First-principles data

| Formula | System | Theory | Remark | Result |
|---|---|---|---|---|
| underdense amorphous InGaZnO4 of density 4.75 g/cm³ | Zn atom (bonded to 4 O; 3.52 Å from the defect) at an O vacancy holding one H (charge -1; as H on metal; the missing O was bonded to 1 In and 3 Zn; nearest metals Zn at 1.7 Å, In at 2.0 Å, Zn at 2.3 Å, Zn at 3.1 Å and Zn at 3.2 Å) | LAK on r2SCAN geometries | such values missed their lab check; a learned potential made the glass; it may ionize in a larger cell; metals trap two of the electrons, and in HSE06 such forms are almost never as stable as charge +1 | C_Q(⁶⁷Zn) 39.1 MHz |
| Cu at the [1-210](20-21) STGB in hcp Ru (tilt axis [1-210], boundary plane (20-21)) | one solute atom per 0.72 nm² | r²SCAN | not checked against measurements; the host has moments that may be an artifact | E_seg^FS (substitutional site in bulk Ru → as-cleaved surface site, negative = bound) -1.13 eV |
| β-Si3N4 | interstitial Ag (Ag_i) | HSE06 | a lower state may be missing; less sure for a partly filled d or f shell; a charge may not be stable; the host's gap may be too narrow; this method missed its lab check | E(1+/0) - E_VBM 4.49 eV; E_CBM - E(1+/0) 1.27 eV; E(0/1-) - E_VBM 4.68 eV; E_CBM - E(0/1-) 1.09 eV |
| cyclo[CH2CH2CH2CH2CH2] adsorbed on Mo(321) | - | RPBE//rev-vdW-DF2 | the same calculation in rev-vdW-DF2 missed its lab check | energy of adsorption (negative = exothermic) 0.19 eV; formation energy w.r.t. CH4(g) + H2(g) 4.30 eV |
| hydrogenated amorphous silicon carbonitride (SiCN:H) with 21% H (modelled as Si46N32C26H28) | reaction Si-N + NH3 → Si-NH2 + H-N of one molecule with one Si-N bond, at one 1.79 Å bond picked for a low transition state and for a low product, with the attacked Si bonded to 1 H and 3 N, and the leaving N to 3 Si at angles of 89° and 120° to the bond | r2SCAN+rVV10 | the glass is a bond-switching model; this glass's gap and easiest reactions may be those of defects; the molecule falls apart with next to no barrier | ZPE(products) − ZPE(free reactant molecule) − ZPE(empty glass) 0.09 eV |
| (111) surface of silicon with one Cl atop every top-layer Si atom | etch step (*Si)3SiCl + HCl(g) → (*Si)2SiCl2 + *SiH (HCl breaking the Si-Si back bond), 1.15 nm² cell | RPBE//r2SCAN+rVV10 | not checked against measurements | adsorption energy E_ads prior to reaction, with negative values for exothermic adsorption 0.06 eV |
| hydroxylated α-Al2O3(0001), with 15.3 bridging OH per nm² | surface O atom (bonded to Al, and to Ti of the adsorbate; accepting an H bond from O; 0.2 Å above the adsorbate-free surface's top heavy atom) beside the adsorbed product of the step O-H* + O-TiCl3* → (O)2TiCl2* + HCl (earlier: TiCl4 binds at O-H and loses Cl as HCl), coverage 0.73 per nm² | PBEsol ΔSCF on r2SCAN+rVV10 geometries | its lab check passed, but had no case like this; the product may have lower forms | EB(O 1s) (adsorbate-free surface E_vac = 0, calibrated to one experimental line) 534.55 eV; ΔBE(O 1s) vs. the substrate peak 0.21 eV |
| gas-phase dissociation tBuSH → StBu + H | parent molecule: tert-butanethiol | ωB97M-V//ωB97X-D3(BJ) | not checked against measurements | bond dissociation energy D_0 3.73 eV |